Calculated properties

Compound; Symmetry; System; Method; Surface energy [J/m²]
TiCrSe2; P-3m1; (10-10) surface, 9.5 Å film; MACE-MPA-0 (machine-learned potential); 0.5
wurtzite InSb(11-20) surface; P6_3mc; 4.6 Å thick film; GGA-PBEsol; 0.4